Computed values

- SbP<sub>5</sub> in P2<sub>1</sub>/m: r²SCAN interband ε2 (3 eV) 20, interband ε2 (5 eV) 12
- CaMg2Ag4Al in R-3m: r²SCAN formation energy -0.2 eV/atom
- MgGeF<sub>4</sub> in C2: HSE theoretical band gap 5.7 eV
- BaAg2SnGe in I4mm: r²SCAN shear modulus 29.2 GPa, Young's modulus 75.2 GPa, Poisson ratio 0.29, density 7.24 g/cm³, hydrostatic bulk modulus 58.7 GPa, universal anisotropy index 0.22